Calculated properties

Within HSE06-D3(BJ)//r2SCAN+rVV10 with a CCSD(T) cluster correction, the reaction SiH3(g) + H* → SiH4(g) (abstraction by a radical) at a surface Si atom that is rebonded to a step on H-covered Si(001)-2×1 with rebonded SB steps (A = 4.73 nm² per surface cell) (remark: r2SCAN+rVV10 missed its lab check on barriers; a barrierless path may exist) is found to have an energy of the transition state above the separated reactants of -0.04 eV and a reverse activation barrier measured from the adsorbed final state of 0.78 eV.

Within r2SCAN, an In atom (bonded to 5 O; 3.02 Å from the defect) at interstitial H (charge +1; as a hydroxyl; nearest metals Zn at 2.5 Å, Zn at 2.5 Å, In at 2.7 Å, In at 2.7 Å and In at 2.8 Å) in amorphous InZnO_x (In/Zn = 5/1) (remark: not checked against measurements; a learned potential made the glass; without the cell's charged background, about 0.2 eV higher per unit of positive charge; with the core hole its sign may differ) is found to have an initial-state contribution to the In 1s binding energy shift from the average over In atoms in the defect-free film of 0.32 eV and an initial-state contribution to the In 1s binding energy shift, referenced to the same atom with no defect present of 0.17 eV.

Within PBEsol on HSE06 geometries, a defect pair of magnesium replacing hafnium and strontium replacing hafnium in HZO (space group Pc) (polar orthorhombic phase, Hf and Zr in alternate (001) planes, charge -1, spin 1/2, about C1 symmetry, nucleus: O with 2 Zr at 2.11 to 2.22 Å, 1 Hf at 2.18 Å, 1 Mg at 2.24 Å and 1 O at 2.40 Å, 3.14 Å from the atom with the most spin) (remark: this charge is never the stable one; the sign means little, as η is near 1) is found to have a ¹⁷O NQCC of -1.52 MHz.

SiH4(ads) → SiH3(ads) + H(ads) on TiSi2(111) (C54 phase, Si termination, I precoverage 6.6 nm⁻²) (in-plane cell area 1.36 nm²) was studied in rev-vdW-DF2 (remark: not checked against measurements; the surface itself rearranges; an adsorbed state may be short-lived), where its reaction energy at infinite separation of the adsorbed species equals 0.19 eV.

An O atom (bonded to 3 In; 3.63 Å from the defect) at interstitial H (charge -1; as H on metal; nearest metals In at 1.8 Å, In at 1.9 Å, In at 2.7 Å, In at 3.0 Å and Zn at 3.2 Å) in amorphous In-Ga-Zn-O (In:Ga:Zn = 3:2:1) was studied in r2SCAN (remark: not checked against measurements; a learned potential made the glass; usually not the lowest form at this charge; without the cell's charged background, about 0.2 eV higher per unit of positive charge; with the core hole its sign may differ), where its initial-state contribution to the O 1s binding energy shift from the average over O atoms in the defect-free film equals -0.59 eV and its initial-state contribution to the O 1s binding energy shift, referenced to the same atom with no defect present equals -0.14 eV.

Within RPBE//r2SCAN+rVV10, the reaction SnCl4(g) → SnCl3* + Cl* (dissociative adsorption) at the two atoms of one dimer (bare Ge and bare Ge) on otherwise Cl-covered Ge(001)-2×1 (2.56 nm² cell) (remark: not checked against measurements) is found to have an adsorption energy of the reactant before it reacts (negative values mean binding) of 0.25 eV and a reaction energy from separated reactants to product of -0.31 eV.

Bi on La's site in rhombohedral LaAlO3 (space group R-3c) was studied in DD-RSH-CAM, where its minimum Bi–O interatomic distance in charge state 0 equals 2.38 angstrom, its Bi dopant offset from the lattice site at q = 0 equals 0.09 angstrom, its minimum Bi–O interatomic distance in charge state -1 equals 2.47 angstrom, its Bi dopant offset from the lattice site at q = -1 equals 0.01 angstrom, its minimum Bi–O interatomic distance in charge state -2 equals 2.46 angstrom and its Bi dopant offset from the lattice site at q = -2 equals 0.12 angstrom.

cleavage of the GeH-Ge back bond (the Ge-Ge bond) by aqueous HF2⁻ at a corner of a ten-atom Ge cluster capped with H, representing a Ge(111) face (adduct-free direct pathway, 1 M etchant, 3 added explicit waters) was studied in ωB97M-V/C-PCM//B3LYP-D4 (remark: this method missed its lab check; rough, as its top isn't a saddle; ωB97M-V's barriers for Ge and SiGe are far above those from measured etch rates), where its largest free energy barrier at 25 °C measured from the reactants or any preceding minimum equals 151.0 kJ mol⁻¹ and its log10 of the reaction rate per bond in 1/s from the Eyring equation at 25 °C with 1 M etchant equals -13.7.